{"compound": "Cu3Au-type Pt3Zn", "system": "in the Pt3Ag lattice", "method": "PET-OMAD-S (machine-learned potential)", "B_0 [GPa]": 179}
{"compound": "ordered ZrS1.5Se0.5", "space_group": "P3m1", "method": "PBE+D3(BJ)", "B_0 [GPa]": 39}
{"compound": "ordered AlAs0.5Sb0.5", "space_group": "P-4m2", "method": "DFT (LDA)", "B_0 [GPa]": 64}
{"compound": "In3Al3P3Sb2As", "space_group": "P1", "method": "PET-MAD-S 1.6 (machine-learned potential)", "B_0 [GPa]": 59}
{"compound": "Co3Fe", "space_group": "Pm-3m", "method": "MACE-MPA-0 (machine-learned potential)", "B_0 [GPa]": 146}
{"compound": "PtCoPd", "space_group": "I4mm", "method": "MACE-MPA-0 (machine-learned potential)", "B_0 [GPa]": 209}
{"compound": "Ga3P2As", "space_group": "Imm2", "method": "DFT-PBEsol", "B_0 [GPa]": 79}
{"compound": "NiGa2S2Se2", "space_group": "C2", "method": "SevenNet-l3i5 (machine-learned potential)", "B_0 [GPa]": 38}
{"compound": "ordered Cd0.75Hg0.25Te", "space_group": "P-43m", "method": "PET-OMAD-S (machine-learned potential)", "B_0 [GPa]": 40}
{"compound": "In2GeHfO7", "space_group": "Cm", "method": "MACE-MPA-0 (machine-learned potential)", "B_0 [GPa]": 111}
{"compound": "InAlO3", "space_group": "R3c", "method": "MACE-MPA-0 (machine-learned potential)", "B_0 [GPa]": 167}
{"compound": "In2Al8P5Sb5", "space_group": "Cm", "method": "PET-OMAD-S (machine-learned potential)", "B_0 [GPa]": 61}